Calculated properties

With revTPSS, we obtain for the (010) surface plane of γ-Y2Si2O7 in P2_1/c (16.2 Å thick film) an ionization energy of 6.41 eV.
Calculations on an ultrathin sheet of 1T-PtSe2 (1 monolayer) with optB88-vdW yield an ionization energy of 5.82 eV.
With PBE0@PBE, we obtain for the (11-20) surface plane of NaSnP in P6_3mc (7.9 Å thick film) an ionization energy of 4.34 eV.
With PBE0@PBE, we obtain for an ultrathin sheet of In2SeS in R3m (1 monolayer) (remark: doubtful) an ionization energy of 7.16 eV.